Simulation summary

CNH* dissociation into NH* and C* on the Co/Si-terminated CoSi(100) surface | r2SCAN+rVV10//rev-vdW-DF2 (remark: not checked against measurements; the surface itself rearranges; the slab's lower magnetic state isn't used) | ΔE_rxn (species adsorbed separately) 0.79 eV
clean Cu(111), reaction Et2S → C4H9S* + H* (by C-H scission; Et2S = diethyl sulfide), surface cell area 0.88 nm² | RPBE//r2SCAN+rVV10 (remark: not checked against measurements) | energy change from isolated reactants to adsorbed products, surface annealed 1.09 eV
reaction Co(iPr-amd)2* → Co(iPr-amd)* + iPr-amd* on Si-terminated CoSi2(111), iPr-amd: N,N'-diisopropylacetamidinate | rev-vdW-DF2 (remark: this method puts whole depositions too far uphill) | ΔE_rxn (species adsorbed separately) -2.70 eV
methylated amorphous SiO₂ with 2.8 × 10¹⁴ Si-CH₃/cm² and 1.4 × 10¹⁴ OH/cm² (SiOCH model), reaction O-H* + Si2H6 → O-SiH3* + SiH4, surface cell area 1.45 nm² | HSE06-D3(BJ)//r2SCAN+rVV10 (remark: not checked against measurements; one patch of a glass that a learned potential made; the slab may have a lower form) | E(adsorbed products) − E(separated reactants) -1.24 eV | ΔEr for non-interacting reactants going to non-interacting products -1.07 eV | desorption energy of the gaseous by-product 0.16 eV